DFT results

We ran r2SCAN meta-GGA on monoclinic AsBIn2P2 in Cm, no. 8 and found that its computed lowest direct bandgap is 0.494 eV.
We ran DFT (PBEsol) on Ga5AlP2As4 in Pmm2 (+5.4% shear strain between [010] and [001]) and found that its computed lowest direct bandgap is 0.782 eV.
We ran B3PW91 on monoclinic BaBi4CaSr2Zn2 in Cm, no. 8 and found that its computed lowest direct bandgap is 0.531 eV.
We ran DSH on monoclinic Cl2HgO2Pb2 in C2/m, no. 12 (+2.4% (010) biaxial strain, out-of-plane dimension fixed) and found that its computed lowest direct bandgap is 4.307 eV and its median of the energy distribution of optical transitions is 8.089 eV.